At the AMSET (on r²SCAN's bands) level, MgZnGe2As4 (space group I-4) (light: sun, lifetime: 1, gap: HSE06, bands: semilocal) shows a mobility of electrons in the cell of 4401.0 cm²/(V s) and a mobility of holes in the cell of 438.4 cm²/(V s).
According to AMSET (on r²SCAN's bands), tetragonal ordered Mg0.25Cd0.5Zn0.25Te (space group I-42m) (light: lamp, lifetime: 1, gap: HSE06, bands: semilocal) has a mobility of electrons in the cell of 392.7 cm²/(V s) and a mobility of holes in the cell of 36.3 cm²/(V s).
At the AMSET (on r²SCAN's bands) level, orthorhombic Cd2BeTe3 (space group Cmc2_1) (light: lamp, lifetime: 1, gap: HSE06, bands: semilocal) shows a mobility of electrons in the cell of 374.4 cm²/(V s) and a mobility of holes in the cell of 51.5 cm²/(V s).
At the AMSET (on r²SCAN's bands) level, monoclinic TeS2 (space group C2) (light: 520, lifetime: 1, gap: HSE06, bands: semilocal) shows a mobility of electrons in the cell of 22.3 cm²/(V s) and a mobility of holes in the cell of 46.4 cm²/(V s).
According to AMSET (on r²SCAN's bands), In2Te5(I) has a mobility of electrons in the cell of 61.7 cm²/(V s) and a mobility of holes in the cell of 25.0 cm²/(V s).
At the AMSET (on HSE06's bands) level, tetragonal AgZn2InSe4 (space group I-4) (light: sun, lifetime: 1, gap: HSE06, bands: hse06) shows a mobility of electrons in the cell of 536.1 cm²/(V s) and a mobility of holes in the cell of 47.0 cm²/(V s).
At the AMSET (on r²SCAN's bands) level, K3LaBi2Se6 (space group C2/m) (light: 520, lifetime: 1, gap: HSE06, bands: semilocal) shows a mobility of electrons in the cell of 4.7 cm²/(V s) and a mobility of holes in the cell of 4.9 cm²/(V s).
According to AMSET (on r²SCAN's bands), rhombohedral Ca2AsI (space group R-3m) (light: 450, lifetime: 1, gap: G0W0, bands: semilocal) has a mobility of electrons in the cell of 25.5 cm²/(V s) and a mobility of holes in the cell of 7.0 cm²/(V s).
At the AMSET (on r²SCAN's bands) level, GaAlTeSe2 (space group Cc) (light: lamp, lifetime: 1, gap: HSE06, bands: semilocal) shows a mobility of electrons in the cell of 94.3 cm²/(V s) and a mobility of holes in the cell of 36.1 cm²/(V s).
At the AMSET (on r²SCAN's bands) level, tetragonal ordered CdSn0.5Ge0.5P2 (space group I-4) shows a mobility of electrons in the cell of 2639.5 cm²/(V s) and a mobility of holes in the cell of 234.6 cm²/(V s).
At the AMSET (on r²SCAN's bands) level, tetragonal Ag2MgSnSe4 (space group I-42m) shows a mobility of electrons in the cell of 675.7 cm²/(V s) and a mobility of holes in the cell of 39.2 cm²/(V s).
According to AMSET (on r²SCAN's bands), monoclinic TeS7 (space group P2_1/c) (light: 450, lifetime: 1, gap: HSE06, bands: semilocal) has a mobility of electrons in the cell of 34.7 cm²/(V s) and a mobility of holes in the cell of 15.2 cm²/(V s).
At the AMSET (on r²SCAN's bands) level, Te2Se (space group P63mc) shows a mobility of electrons in the cell of 214.7 cm²/(V s) and a mobility of holes in the cell of 76.1 cm²/(V s).
At the AMSET (on r²SCAN's bands) level, rhombohedral K3Cu3P2 (space group R-3m) (light: 638, lifetime: 1, gap: HSE06, bands: semilocal, shift: -0.3) (remark: with an input set by hand) shows a mobility of electrons in the cell of 37.5 cm²/(V s) and a mobility of holes in the cell of 7.9 cm²/(V s).
According to AMSET (on r²SCAN's bands), InSiTe3 (space group R-3) (light: sun, lifetime: 1, gap: HSE06, bands: semilocal) has a mobility of electrons in the cell of 82.8 cm²/(V s) and a mobility of holes in the cell of 104.1 cm²/(V s).
According to AMSET (on r²SCAN's bands), tetragonal ordered Ga0.8Al0.2As (space group I-4m2) (light: sun, lifetime: 1, gap: HSE06, bands: semilocal) has a mobility of electrons in the cell of 4736.3 cm²/(V s) and a mobility of holes in the cell of 290.5 cm²/(V s).